First-principles data

| Crystal | Symmetry | Theory | L* colour parameter | Minimum plasma frequency over polarization directions [eV] |
|---|---|---|---|---|
| CaLu2C6 | I4/mmm | r2SCAN | 88 | 4.61 |